| crystal | system | method | fraction of the band's vibrational character from the assigned motion [%] |
|---|---|---|---|
| hydroxylated α-cristobalite SiO$_{2}$(101) (single silanols, 4.9 OH/nm²) | band of the rock of CH3 bonded to Si (mixed with the antisymmetric Si-C stretch of CH3 bonded to Si; the 2nd highest in wavenumber of 3 such; 2 modes per cell) at the reacting site before the step O-SiMe3* + AlMe2(OiPr) → O-AlMe(OiPr)* + SiMe4 (earlier: SiMe3(NMe2) binds at O-H and loses NMe2 as HNMe2), 1.6 nm² supercell | r2SCAN+rVV10 | 58 |